Computed values

Within r2SCAN, AuCu I (+2% uniaxial strain along [110]) is found to have a lowest q = 0 optical phonon frequency ν_opt (minus sign if imaginary) of 154.2 cm⁻¹.

ScZrRuCo [F-43m] (on the lattice of ScZrRuIr) was studied in WC, where its near-Fermi-level density of states (DOS, window half-width ≈ 0.2 eV) equals 0.458 states/eV per atom, its spin polarization P close to the Fermi level equals 31.10 % and its largest local spin magnetic moment μ_spin equals 0.398 Bohr magnetons.

Within MACE-MPA-0 (machine-learned potential), Ti6InBi [P-6m2] is found to have a ΔHf of -0.13 eV/atom.

Within r2SCAN, ordered Mg0.5Cd0.5Mn2Te3 [P3m1] (on the lattice of MgCdZn4Te6) (remark: without LO-TO splitting) is found to have a highest-frequency Γ mode without LO–TO splitting of 300 cm⁻¹.

Within PBEsol, Ti2RuSi2 [Immm] (+0.8% biaxial strain in the (001) plane) is found to have an average volume per atom of 14.6 Å3/atom.

ZrRu2In [Fm-3m] was studied in LDA, where its near-Fermi-level density of states (DOS, window half-width ≈ 0.2 eV) equals 1.030 states/eV per atom, its average electron speed at the Fermi level equals 3.033 10⁵ m/s, its Voigt–Reuss–Hill shear modulus equals 79.95 GPa, its Young's modulus (Voigt–Reuss–Hill average) equals 212.9 GPa, its C11 equals 293.3 GPa and its C12 equals 169.2 GPa.

Within PBEsol, Sr2PtSe [R-3m] is found to have a C13 of 36.31 GPa, a C33 of 71.04 GPa, a C44 of 35.77 GPa, a Poisson's ratio (Hill) of 0.277, a polycrystalline longitudinal sound velocity of 3.516 km s⁻¹ and a transverse wave speed cT in a polycrystalline solid of 1.953 km s⁻¹.

Mg3Zn3S2Se4 [Cm] (+1% uniaxial strain along [010]) was studied in r2SCAN, where its average volume per atom equals 23.4 Å3/atom.